At the DFT (LDA) level, Ti3Ta2Nb3C4 (P3m1, trigonal) ((0001) biaxial strain, ε = +3.6%) shows an electronic density of states near the Fermi level (within about 0.4 eV) of 0.791 states/eV per atom.
According to PW91, Fe3CoNi8 (Pmmm, orthorhombic) has an electronic density of states near the Fermi level (within about 0.4 eV) of 0.746 states/eV per atom, a spin polarization near the Fermi level of -55.19 % and a maximum spin magnetic moment on a single atom of 2.926 μB.
At the DFT-PBEsol level, YFe2 (P6_3/mmc, hexagonal) ((0001) in-plane biaxial strain of +2.25%, no out-of-plane cell relaxation) shows an electronic density of states near the Fermi level (within about 0.4 eV) of 1.059 states/eV per atom, a spin polarization near the Fermi level of -21.53 %, a maximum spin magnetic moment on a single atom of 1.903 μB, an energy difference ΔE with respect to the unstrained lattice of 10.97 meV/atom and a mean biaxial stress (tension positive) of 4.533 GPa. Experiment gives unstrained YFe2 (cubic, Fd-3m) an ordered moment of 1.77 μB (for Fe, from net magnetization and neutron Y moment).
At the DFT (r2SCAN) level, Mg2HgIn2Ga (Pm, monoclinic) shows an electronic density of states near the Fermi level (within about 0.4 eV) of 0.358 states/eV per atom.
According to DFT (r2SCAN), AuSb2GaTe5 (P-3m1, trigonal) has an electronic density of states near the Fermi level (within about 0.4 eV) of 0.446 states/eV per atom.
According to DFT (r2SCAN), In2Ga3AuAs6 (P3m1, trigonal) has an electronic density of states near the Fermi level (within about 0.4 eV) of 0.240 states/eV per atom.
At the DFT-PBE level, La3RuAl2O9 (P4/mmm) shows an electronic density of states near the Fermi level (within about 0.4 eV) of 0.182 states/eV per atom and a spin polarization near the Fermi level of -8.18 %.
According to PW91, La4FeRu3Si4 (I-42m, tetragonal) (keeping the La4Mn3FeSi4 lattice) (remark: doubtful) has an electronic density of states near the Fermi level (within about 0.4 eV) of 0.736 states/eV per atom.
According to DFT (r2SCAN), PtSnV2Se8 (P3m1, trigonal) has an electronic density of states near the Fermi level (within about 0.4 eV) of 0.442 states/eV per atom, a spin polarization near the Fermi level of 71.54 % and a maximum spin magnetic moment on a single atom of 1.501 μB.
According to DFT-PBE, Nb7Co6 mu phase ((0001) biaxial strain, ε = +1.5%) has an electronic density of states near the Fermi level (within about 0.4 eV) of 1.116 states/eV per atom, an energy difference ΔE with respect to the unstrained lattice of 6.978 meV/atom and a mean biaxial stress (tension positive) of 5.267 GPa.
According to DFT-PBEsol, TiRuWN3 (Pm, monoclinic) (keeping the TiTaWN3 lattice) has an electronic density of states near the Fermi level (within about 0.4 eV) of 0.456 states/eV per atom.
According to DFT (LDA), PtCu (C2/m, monoclinic) (ordered variant in R-3m) has an electronic density of states near the Fermi level (within about 0.4 eV) of 0.476 states/eV per atom.
At the revPBE+D3(BJ) level, Li6In5Al (P3m1, trigonal) (at 10 GPa) shows an electronic density of states near the Fermi level (within about 0.4 eV) of 0.144 states/eV per atom.
According to PBE+D3(BJ), 1T'-tantalum ditelluride has an electronic density of states near the Fermi level (within about 0.4 eV) of 0.373 states/eV per atom.
According to GFN1-xTB (tight binding), GaB3N2P2 (Cm, monoclinic) ((001) biaxial strain, ε = +2%) has an electronic density of states near the Fermi level (within about 0.4 eV) of 0.119 states/eV per atom.
At the DFT (r2SCAN) level, MnFe2Ni9 (P4/mmm, tetragonal) shows an electronic density of states near the Fermi level (within about 0.4 eV) of 0.531 states/eV per atom, a spin polarization near the Fermi level of -44.62 % and a maximum spin magnetic moment on a single atom of 3.607 μB.